DFT results

[DFT-LDA] Pb2CuO2Cl2 [I4/mmm], on the lattice of Ca2CuO2Cl2: calculated bandgap energy = 0.00 eV